Calculated properties

* hydroxylated monoclinic HfO2(-111), with 2.3 terminal OH and 2.3 bridging OH per nm², surface Hf atom (bonded to 6 O, and to Cl of the adsorbate; 1.5 Å below the adsorbate-free surface's top heavy atom) beside intact adsorbed SiH3Cl, coverage 0.76 per nm²: PBEsol ΔSCF on r2SCAN+rVV10 geometries (remark: its lab check passed, but had no case like this; partly dissociated, with a bond stretched by over 18%; its calibration, in a metal, may not carry over; at best metastable, as a reacted form is lower; less sure for a transition metal in a compound) BE(Hf 4f7/2) relative to E_vac of the surface prior to adsorption (single-line experimental calibration) 21.17 eV
* quartz-type GeO2, Ag_{i}: r2SCAN with HSE06 band edges (remark: a lower state may be missing; less sure for a partly filled d or f shell; an unsure finite-size correction; the host's gap may be too narrow) E(2+/+) - E_VBM 1.22 eV, E_CBM - E(2+/+) 4.27 eV
* Ta-terminated (0001) face of θ-TaN, ordered monolayer of the amine C4H11N (R-NH2 → RNH2*, R = butyl), 4.48 molecules per nm², 1 per cell: rev-vdW-DF2 (remark: not checked against measurements; the uncoated surface has a lower, rebuilt form) energy change per molecule on reaction of the gas with the uncoated surface (negative if energy is released) -1.39 eV, reaction energy per unit area relative to the uncoated surface and gas-phase molecules (negative = favorable) -6.2 eV/nm²
* TiN(111), with a full layer of O in the places of the next N, and H on one O in three, band of the O-H stretch of OH bonded to three Ti (4 modes per cell), 0.9 nm² cell: r2SCAN+rVV10 (remark: such values missed their lab check in r2SCAN+rVV10; an idealized termination) intensity-weighted average harmonic wavenumber 3781 cm^-1, anharmonic wavenumber estimated from a Morse potential 3588 cm^-1, harmonic freq. (deuterated, H → D) 2753 cm^-1
* surface reaction CH3CH(CH3)OH_ads → CH3CH(CH2)OH_ads + H_ads on Mo(110) with 4.5 × 10¹⁴ cm⁻² of preadsorbed N(CH3)2, 1.12 nm² cell: harmonic transition-state theory on r2SCAN+rVV10//rev-vdW-DF2 (remark: the same calculation in rev-vdW-DF2 missed its lab check on clean surfaces' barriers; the layer rearranges into a higher form than its reference, and a lower one may exist; may be too fast, as any rise to the separated fragments isn't counted) decadic logarithm of the forward rate coefficient in s⁻¹ at 200 °C 2.7, decadic logarithm of the forward rate coefficient in s⁻¹ at 300 °C 4.1, decadic logarithm of the forward rate coefficient in s⁻¹ at 400 °C 5.0, log10 γ (reaction probability per gas-phase collision with the surface, no blocking by the layer, 300 °C) -8.8
* alpha-Al2O3 [R-3c], Mg on Al's site next to interstitial Cu, in its lowest form at each charge: DFT (r2SCAN) (remark: not checked against measurements) defect relaxation volume for q = 0 13.6 Å^3, strain derivative of the formation energy in charge state 0 under tensile biaxial strain in the (001) plane -234 meV/%, formation energy change per unit tensile strain under [100] uniaxial stress, defect charge 0 -82 meV/%
* elementary reaction MoO2Br2(ads) + SiI3(ads) → MoO2Br(ads) + SiBrI3(ads) on Mo/Si-terminated tetr-MoSi2(110): optB88-vdW//rev-vdW-DF2 (remark: the same calculation in rev-vdW-DF2 missed its lab check; a much lower path may exist) activation energy relative to the separately adsorbed reactants 1.24 eV
* substitutional Sc at the Co site 4.1 Å below the Al/Co-terminated CoAl(110) surface: rev-vdW-DF2 (remark: this method missed its lab check on pure metals) formation energy of substitutional Sc on the Co site, referenced to solid Sc and ferromagnetic solid Co 2.09 eV
* wurtzite GaN [P63mc], Zn on Ga's site next to Zn on Ga's site, charge 0, spin 1, about Cs symmetry, nucleus: Ga with 4 N at 1.92 to 1.95 Å, 3.7 Å from the atom with the most spin, mean of 2 alike: r2SCAN on HSE06 geometries (remark: probably depends on the cell's size) nuclear quadrupole coupling constant (NQCC) of gallium-69 -6.14 MHz, site spin magnetisation (Voronoi-cell integration) -0.002 electrons
* Fe3/Cu(111), lowest form found, unreacted with the surface: r2SCAN+rVV10 (remark: this method missed its lab check) per-atom dissociation energy of the supported cluster into isolated adatoms 0.50 eV, dissociation energy for loss of one atom as an isolated adatom 1.16 eV, formation energy per atom relative to the bulk metal 1.37 eV, binding energy per atom relative to free atoms (positive = bound) 3.52 eV
* amorphous InGaO_x (In/Ga = 3/1), Ga atom (neighbours O at 1.81, 1.87 and 1.87 Å; H at 1.56 Å; nearest metal Ga at 3.04 Å; 1.56 Å from the defect) at an O vacancy holding one H (charge -1; as H on metal; the missing O was bonded to 2 In and 2 Ga; nearest metals Ga at 1.8 Å, In at 2.3 Å, In at 2.6 Å, Ga at 3.4 Å and Ga at 3.5 Å): r2SCAN ΔSCF (remark: not checked against measurements; a learned potential made the glass; the structure isn't a minimum in HSE06; it may ionize in a larger cell; metals trap two of the electrons, and in HSE06 such forms are almost never as stable as charge +1; includes a lasting rearrangement of the glass; without the cell's charged background, about 0.2 eV higher per unit of positive charge) Ga 2p XPS binding energy shift vs. the mean over Ga atoms in the defect-free film -0.15 eV
* zircon (ZrSiO4), La_{Zr}, charge +1, spin 1, about C1 symmetry, nucleus: O with 1 Si at 1.68 Å, 1 Zr at 2.23 Å and 1 La at 2.60 Å, 5.15 Å from the atom with the most spin: hybrid DFT (HSE06) (remark: the defect's images may have set the spin's place) p-projected spin magnetization within the atom's PAW sphere 0.444 electrons